Computed values

compound; symmetry; case; method; remark; Bader charge of the Ir atom in charge state 0 [e]; Bader charge of the Ir atom in charge state -1 [e]
zinc-blende AlP; F-43m, no. 216; substitutional Ir impurity at the Al site; r²SCAN; this charge state isn't settled; -0.18; -0.17